KNiGaF6 (P312, #149), up-up-down magnetic order by mBEEF => magnetic moment per atom 0.1 μB per atom
ordered MgSe0.25S0.25Te0.5 (Ama2, #40) by mTASK => calculated electronic band gap 4.5 eV
Hg4SnS4Te (R3m, #160) by DFT (PBEsol) => density 8.781 g/cc, mean nearest-neighbour (NN) spacing 2.743 Å, unit-cell edge length a 3.986 Å, lattice parameter c 48.52 Å, ⟨dNN⟩ (Hg site, 6-fold coordination) 2.805 Å
Bi7SbSe12 (Pm, #6) by HSE06+D3(BJ) => calculated smallest direct gap 1.557 eV